Simulation summary

According to r²SCAN, Mn in place of Si at the CSL interface of tetragonal MoSi₂(110) with β-Si₃N₄(0001) (0.53 nm² of interface per solute atom, surface cell ratio 3:1, relative rotation 29.9°, residual Si₃N₄ strain 3.1% / 2.8%) (remark: not checked against measurements; an idealized interface, with no sites tried inside the Si3N4; the fracture surfaces are metastable) has a free-surface segregation energy from a substitutional site in bulk MoSi2 (negative if bound) (solute on the MoSi2 fracture surface) of -1.24 eV.